First-principles data

[PET-OMat-S (machine-learned potential)] hexagonal Pd6Ge2S (P-62m): elastic modulus C44 = 58.62 GPa, polycrystalline Poisson's ratio ν (Hill average) = 0.405, longitudinal wave speed c_L in a polycrystal = 4.250 km s⁻¹, v_t (polycrystal) = 1.696 km s⁻¹, Θ_D (elastic) = 230.6 K
[Stillinger-Weber (force field)] tetragonal Zn2Cd3SeTe4 (I-4m2): elastic modulus C44 = 27.18 GPa, polycrystalline Poisson's ratio ν (Hill average) = 0.306, longitudinal wave speed c_L in a polycrystal = 3.739 km s⁻¹, v_t (polycrystal) = 1.976 km s⁻¹, Θ_D (elastic) = 210.7 K
[PET-OMat-S (machine-learned potential)] CdHgZn3Te5 (R3m): elastic modulus C44 = 15.31 GPa, polycrystalline Poisson's ratio ν (Hill average) = 0.303, longitudinal wave speed c_L in a polycrystal = 3.208 km s⁻¹, v_t (polycrystal) = 1.707 km s⁻¹, Θ_D (elastic) = 178.3 K
[PET-OMat-S (machine-learned potential)] tetragonal Ni2Ti3 (P4/mmm): elastic modulus C44 = 56.55 GPa, polycrystalline Poisson's ratio ν (Hill average) = 0.371, longitudinal wave speed c_L in a polycrystal = 5.578 km s⁻¹, v_t (polycrystal) = 2.524 km s⁻¹, Θ_D (elastic) = 349.4 K